Calculated properties

At the rMS-RPBEl level, the (101) cesium hydrogen sulfide surface [No. 87] (slab thickness = 18.0 Å) shows an ionization potential (IP) of 4.31 eV.

According to DFT-PBEsol, the (110) surface of CoNi3Cu2 [P4mm] (5.2 Å film) has a magnetic moment per atom of 0.64 μB per atom.

According to DFT-PBEsol, substitutional copper on the zinc site in Ni2AuZn [No. 123] (1 in every 8 substituted) has a DOS within ~0.4 eV of E_F of 1.055 states/eV per atom, a spin polarization ratio near the Fermi energy of -26.88 %, a net magnetic moment of the simulation cell (spin only) of 4.225 μ_B and a maximum site-projected spin moment of 0.277 μ_B.

According to SCAN0, InGa7AsP7 [Pmm2] (close pair) (remark: doubtful: it includes the strain energy of another functional's geometry) has an E(pair) − E(isolated defects) of 0.008 eV.

At the DFT (LDA) level, the (110) surface of Ir3Pt [P4/mmm] (9.6 Å film) shows a DOS within ~0.2 eV of E_F of 1.282 states/eV per atom.

At the DFT (LDA) level, the (001) Mg6Sn5Bi surface [No. 71] (slab thickness = 21.7 Å) shows a calculated E_g of 0.00 eV.

According to HSEsol, the (110) CoPt2Ni surface [No. 25] (slab thickness = 6.5 Å) (remark: doubtful: the cells may be in different spin or electronic states, so their differences needn't come from the stated change) has a DOS within ~0.2 eV of E_F of 0.338 states/eV per atom, a spin polarization ratio near the Fermi energy of -20.55 % and a maximum site-projected spin moment of 2.492 μ_B.

According to DFT-PBEsol, a (001)-oriented slab of CaGaAl2 (thickness ≈ 11 Å, indices referred to the ordered cell, Sn substituted for the outermost Al) has an average distance from each atom to its closest neighbor of 2.696 angstrom, a thickness between the outermost atoms of 10.62 angstrom and a shortest interatomic distance between a substituted site and the remainder of the film of 2.773 angstrom.

According to DFT-PBEsol, Sc3RhGa3Si2 [P-62m] has a formation energy per atom of -0.83 eV per atom.

At the PET-MAD-S 1.6 (machine-learned potential) level, the (10-10) ScNb2B6 surface [No. 191] (slab thickness = 13.9 Å) shows a γ_surf of 3.55 J m⁻².

At the DFT-HSE06 level, the (11-20) Au2Cu3InSn6 surface [No. 148] (slab thickness = 7.5 Å) shows a calculated E_g of 0.00 eV.

At the PBEsol+DMFT level, a neutral yttrium self-interstitial in Y4FeGa12 [No. 229] (34 atoms per supercell) shows a largest lasting magnetic moment of any d shell in the paramagnetic regime of 0.644 μ_B and a largest instantaneous d-electron local moment of 1.827 μ_B.

At the DFT-r2SCAN level, the (010) Pd3AgTe surface [No. 11] (slab thickness = 9.4 Å) shows a DOS within ~0.2 eV of E_F of 0.421 states/eV per atom.

According to SCAN, kyanite (Al2SiO5) (remark: doubtful: it includes the strain energy of another functional's geometry) has a formation energy per atom of -3.31 eV per atom. Experiment gives it a formation enthalpy of -2596 kJ/mol (kyanite, 298 K, calorimetry).

At the optB88-vdW level, a neutral magnesium vacancy defect in MgVF6 [No. 148] (32 atoms per supercell) shows a DOS within ~0.4 eV of E_F of 0.290 states/eV per atom, a spin polarization ratio near the Fermi energy of 96.00 %, a net magnetic moment of the simulation cell (spin only) of 1.997 μ_B and a maximum site-projected spin moment of 0.838 μ_B.

According to r²SCAN-L, Ge substituting for P (site 3 of 3) in In3Al2P3Sb2 [Cm] (1 in 9) (remark: doubtful: it includes the strain energy of another functional's geometry) has a substitution energy of 1.41 eV.

At the PBEsol+DMFT level, a neutral silver vacancy defect (site 1 of 2) in PtNi2Ag3O6 [No. 12] (36 atoms per supercell) shows a largest lasting magnetic moment of any d shell in the paramagnetic regime of 1.829 μ_B and a largest instantaneous d-electron local moment of 1.880 μ_B.

At the DFT-PBEsol level, V2ZnN [No. 194] (remark: without LO-TO splitting) shows a top zone-centre optical mode of 672 cm-1.

At the DFT-PBEsol level, Ta10W [No. 12] (remark: without LO-TO splitting) shows a top zone-centre optical mode of 169 cm-1.

According to DFT-r2SCAN, Rh4LiSn7 [No. 1] (middle one of the dopant pairs) has a minimum Li–Li separation of 3.610 angstrom.

At the DFT-r2SCAN level, the (11-20) Al5As3Sb2 surface [No. 160] (slab thickness = 8.3 Å) shows a γ_surf of 0.68 J m⁻².

According to DFT-r2SCAN, substitutional lithium on the magnesium site in BaMgAg [No. 62] (1 in every 8 substituted) (remark: doubtful: the result may have an error that comes from the set-up or the analysis) has a mean dopant-site bond length (CN = 4) of 3.025 angstrom.

According to DFT-r2SCAN, Sn substituting for In (site 2 of 2) in Ca9In3O2 [P-3m1] (1 in 6) has a DOS within ~0.4 eV of E_F of 0.599 states/eV per atom.

At the DFT-r2SCAN level, Ti5NiGa4 [P4/mmm] shows a formation energy per atom of -0.49 eV per atom.

According to DFT-PBEsol, substitutional zirconium on the lutetium site in Lu4NiGa12 [No. 229] (1 in every 8 substituted) (remark: doubtful) has a substitution energy of 0.37 eV.

According to HSE12, the (100) SrIrBN surface [No. 129] (slab thickness = 5.6 Å) has a calculated E_g of 0.00 eV.

According to DFT-r2SCAN, substitutional palladium on the indium site in yttrium indium oxide [No. 185] (1 in every 6 substituted) has a net magnetic moment of the simulation cell (spin only) of 1 μ_B and a maximum site-projected spin moment of 0.576 μ_B.

At the DFT-r2SCAN level, the (10-10) CoAl6Ge2 surface [No. 189] (slab thickness = 5.7 Å) (remark: doubtful) shows a vacuum work function of 4.35 eV.

At the DFT-r2SCAN level, the (110) La2AsTe surface [No. 123] (slab thickness = 12.5 Å) (remark: doubtful) shows a DOS within ~0.2 eV of E_F of 0.371 states/eV per atom.

According to DFT-r2SCAN, HfZrSi2C4 [No. 156] has a strong-absorption edge at α = 10 × 10⁴ cm⁻¹ of 1.249 eV, a reflectance (589 nm) of 27.43 %, a RI at 589 nm of 2.831, an extinction coefficient at 589 nm of 0.963, a RI at 193 nm of 2.673 and an extinction coefficient at 193 nm of 2.093.

According to DD-r²SCANH, Ba2AuInO4 [No. 123] has a calculated largest spacing between adjacent energy levels near the Fermi level of 3.480 eV and a calculated highest occupied to lowest unoccupied eigenvalue gap of 3.480 eV.

At the DFT-HSE06 level, a neutral silver-on-copper antisite (12-fold site) in Ag2Cu [No. 164] (36 atoms per supercell) shows a DOS within ~0.4 eV of E_F of 0.227 states/eV per atom.